Computed values

Formula, Case, Functional, Remark, Result
neutral Ga atom interacting with a neutral Pd atom in vacuum, "lowest-lying state found, central collision (b = 0), energy in the centre-of-mass frame", scalar-relativistic r2SCAN, not checked against measurements, distance of closest approach (at 1 eV) 1.741 Å; distance of closest approach (at 3 eV) 1.671 Å; distance of closest approach (at 10 eV) 1.525 Å; distance of closest approach (at 30 eV) 1.335 Å; distance of closest approach (at 100 eV) 1.094 Å; distance of closest approach (at 300 eV) 0.856 Å
CH2C(CH2)N adsorbed on Si-terminated CoSi2(111), -, r2SCAN+rVV10//rev-vdW-DF2, the same calculation in rev-vdW-DF2 missed its lab check, "formation energy (against CH4(g), NH3(g) and H2(g)) 3.23 eV"
gas-phase reaction AlH2(NHMe) → AlH3 + HN=CH2, -, ωB97M-V//PBE0-D3(BJ), not checked against measurements; the saddle lies below the separated products, activation enthalpy at 298 K (one step) 162.2 kJ/mol; Gibbs energy of activation at 298 K and 1 bar (one step) 164 kJ/mol; Gibbs energy of activation at 500 K and 1 bar (one step) 165 kJ/mol; Gibbs energy of activation at 700 K and 1 bar (one step) 167 kJ/mol
surface reaction CH3OH* + F* ⟶ CH3O* + HF* on the Ru(0001) slab, -, harmonic transition-state theory on r2SCAN+rVV10//rev-vdW-DF2, the same calculation in rev-vdW-DF2 missed its lab check on barriers; a lower minimum lies just before the saddle, "log10 of the forward rate constant in s⁻¹ (200 °C, per site at unit coverages) 10.8; log10 of the forward rate constant in s⁻¹ (300 °C, per site at unit coverages) 11.2; log10 of the forward rate constant in s⁻¹ (400 °C, per site at unit coverages) 11.5"
wurtzite GaN(0001) film sandwiched between Hf-terminated HfN(111) electrodes under short-circuit conditions, "8 cation planes thick, rock-salt HfN strained to fit the film, single domain, at the interface that the polarization points away from", r2SCAN+rVV10, not checked against measurements; an interface reacted, areal density of contacts from the film's N to the electrode's Hf 34.2 per nm²; shortest length of contacts from the film's N to the electrode's Hf 2.08 Å; mean length of contacts from the film's N to the electrode's Hf 2.08 Å; areal density of contacts from the film's Ga to the electrode's Hf 34.2 per nm²; shortest length of contacts from the film's Ga to the electrode's Hf 3.55 Å; mean length of contacts from the film's Ga to the electrode's Hf 3.56 Å
P at the Ir(111)/β-Si3N4(0001) coincidence interface, "preferred site, area per solute 1.60 nm², surface cell ratio 25:3, relative rotation 30°, residual Si3N4 strain 3.2% / 3.2%", r²SCAN, "an idealized interface, with no sites tried inside the Si3N4", shortest P-Ir distance from the solute 2.24 Å; shortest P-Si distance from the solute 2.60 Å; shortest P-N distance from the solute 2.75 Å; Bader charge of the P solute 0.22 e; Hirshfeld magnetic moment of the P solute 0.00 μB; Voronoi volume of the P solute 15.0 Å³
Si dangling bond (backed by two Ge and one O) with added CH3 near the interface of HfO2/SiO2 on Si0.75Ge0.25(001) strained to Si, "Si0.75Ge0.25 side of interface 4, the lower (001) face of Si0.75Ge0.25 against SiO2, 0.4 Å in", HSE06, one site in one model; shallow levels aren't counted; a lower structure may be missing, stable charge across the gap of Si0.75Ge0.25 0.00 e
free-standing (001) slab of polar orthorhombic (Pca21) HfO2 with 12 cation layers, "polar axis [001], adsorbed species: OH⁻ (positive face) and H⁺ (negative face), 1 each per 26 Å²", r2SCAN+rVV10, not checked against measurements; sensitive to the arrangement of H; the k-mesh can miss a band edge, ionisation energy (polarization's positive face) 7.03 eV; ionisation energy (polarization's negative face) 6.38 eV; electron affinity (polarization's positive face) 3.07 eV; electron affinity (polarization's negative face) 2.42 eV; theoretical band gap (counting any surface states) 4.0 eV
splitting of chemisorbed NH2 into adsorbed NH and a hydrogen adatom on Si-terminated C54-type TiSi2(111), -, rev-vdW-DF2, not checked against measurements, reaction energy (each species adsorbed separately) 0.02 eV
"InGaZnO4 (amorphous, quench rate = 270 K/ps)", "O atom (bonded to 4 Zn; 3.16 Å from the defect) at interstitial H (charge -1; as a hydroxyl; nearest metals Zn at 2.5 Å, Ga at 2.6 Å, Zn at 2.6 Å, Ga at 2.8 Å and In at 2.8 Å)", r²SCAN, "not checked against measurements; a learned potential made the glass; it may ionize in a larger cell; metals trap two of the electrons, and in HSE06 such forms are almost never as stable as charge +1; without the cell's charged background, about 0.2 eV higher per unit of positive charge; with the core hole its sign may differ", initial-state O 1s binding-energy shift (relative to its element's mean in the defect-free film) -0.26 eV; initial-state O 1s binding-energy shift (relative to the same atom without the defect) 0.01 eV
O⁻ production by DEA to gas-phase SOF with SF as the neutral fragment, -, ωB97M-V//ωB97X-D3(BJ), not checked against measurements, thermochemical threshold energy at 0 K 3.90 eV
"H-WSTe/WSe2 van der Waals bilayer (AbA CaC, upper layer ordered Te-W-S from the interface)", "bottom-up stacking notation, uppercase anions, strained into a commensurate 1×1 cell", optB86b-vdW, not checked against measurements, electrostatic potential step (vacuum above minus below) -1270.9 mV; interlayer shear mode of rigid layers 15.1 cm-1; interlayer breathing mode of rigid layers 24.7 cm-1